diamond cubic Si [Fd-3m], Ge on Si's site next to interstitial Fe, charge +1, spin 3/2, about Cs symmetry, nucleus: Si with 4 Si at 2.36 to 2.42 Å and 1 Fe at 2.71 Å, 2.71 Å from the atom with the most spin, mean of 2 alike
functional: r2SCAN on HSE06 geometries
remark: the isotropic part lacks core polarization
Si-29 contact hyperfine constant: -6.51 MHz
anisotropic part b of the silicon-29 hyperfine interaction (where A∥ = a + 2b): -1.14 MHz

gas-phase reaction Si(CH3)3(OH) → Si(CH3)2(O) + CH4
functional: r2SCAN+rVV10//PBE0-D3(BJ)
remark: not checked against measurements
ΔrH(298 K): 161.3 kJ mol⁻¹

aqueous 1:1 reaction between [TiO(OH)₄]²⁻ and neutral C₂H₂O₄ yielding [TiO(C₂O₄)(OH)₂]²⁻ with loss of 2 H₂O, ligand, in any protonation state: oxalate
functional: ωB97M-V/SMD//B3LYP-D4 with no outer waters
remark: not checked against measurements, and ωB97M-V/SMD's mean absolute error on binding constants is 8.1 log units
log Keq at 25 °C: 27.4
standard reaction free energy ΔG° at 25 °C: -156.7 kJ mol⁻¹

non-crystalline InGaZnO₄ formed by cooling at 3 kelvin per picosecond, O atom (bonded to 1 In, 1 Ga and 2 Zn; 2.99 Å from the defect) at interstitial H (charge -1; as H on metal; nearest metals Ga at 1.7 Å, Zn at 1.9 Å, Ga at 2.4 Å, Ga at 2.6 Å and Ga at 3.2 Å)
functional: HSE06 on r2SCAN geometries
remark: such values missed their lab check; a learned potential made the glass; usually not the lowest form at this charge
oxygen-17 quadrupolar coupling C_Q: -1.98 MHz

reaction Ti(N(CH3)2)(Cp)* → Ti(N(CH3)2)* + (Cp)* on Al-terminated γ-TiAl(110)
functional: RPBE//rev-vdW-DF2
remark: this method puts whole depositions too far uphill; may include the slab's own magnetism
reaction energy E_rxn, non-interacting separate adsorbates: 1.50 eV

dissociative (e,2e) reaction of gas-phase CCl₂Br₂ leading to neutral CClBr₂ and the Cl⁺ ion
functional: r2SCAN-D4//ωB97X-D3(BJ)
thermochemical threshold Eth(0 K): 15.74 eV

the aqueous cleavage of the Si-N bond of Si(NH2)3-N(CH3)SiH3 (a cluster model of SiCN) by F⁻, 3 further explicit waters, etchant at 1 mol/L, associative path
functional: ωB97M-V/C-PCM//B3LYP-D4
remark: this method missed its lab check; the change with temperature is unreliable; ωB97M-V's Si-N barriers are far below those from measured etch rates
log10 k (Eyring, per bond, k in s⁻¹, 80 °C, 1 M etchant): -1.6

splitting of CHCHCCCHCHCC* into CCCHCHCC* + C₂H₂* on the mixed aluminum/iridium-terminated IrAl(110) surface
functional: harmonic transition-state theory on optB88-vdW//rev-vdW-DF2
remark: the same calculation in rev-vdW-DF2 missed its lab check on barriers
log10(k1/s⁻¹), forward step, T = 200 °C: -2.5
log10(k1/s⁻¹), forward step, T = 300 °C: 0.3
log10(k1/s⁻¹), forward step, T = 400 °C: 2.2
log10 of the reverse reaction rate per site in s⁻¹ at unit coverages and 300 °C: 1.0

gas-phase reaction Si(vinyl)(NMe2)3 → SiH(NMe2)3 + C2H2
functional: PBE0-D3(BJ)
transition-state imaginary wavenumber (magnitude): 401 cm⁻¹
C···H separation in the TS structure for the bond undergoing scission: 1.302 Å
Si···C separation in the TS structure for the bond undergoing scission: 3.071 Å
TS Si-H bond distance (bond being made): 1.636 Å

amorphous HfO₂ with 6.7×10¹⁴ OH/cm², reaction toluidine → toluidine* (which only swaps a proton with the surface; toluidine = p-toluidine), surface cell area 1.19 nm², p = 10 Pa
functional: transition-state theory on HSE06-D3(BJ)//r2SCAN+rVV10
remark: r2SCAN+rVV10 missed its lab check on sticking probabilities; one patch of a glass that a learned potential made; other bonds change too; the step only swaps a proton, and leaves the molecule whole
lg(k_rev/s⁻¹), T = 250 °C: 1.9

gas-phase dissociative electron attachment e⁻ + AlMeBr2 → AlMeBr + Br⁻
functional: r2SCAN-D4//ωB97X-D3(BJ)
remark: not checked against measurements
thermochemical threshold Eth(0 K): 0.99 eV

the reaction BH2Cl* → BHCl* + H* on Ir(111)
functional: harmonic transition-state theory on RPBE//rev-vdW-DF2
remark: only an estimate, as no saddle converged
log10(k1/s⁻¹), forward step, T = 200 °C: 10.0
log10(k1/s⁻¹), forward step, T = 300 °C: 10.5
log10(k1/s⁻¹), forward step, T = 400 °C: 10.8
log10 of the reverse reaction rate per site in s⁻¹ at unit coverages and 300 °C: 9.8
log10 of the reactive uptake coefficient per gas-surface collision at T = 300 °C: 0.0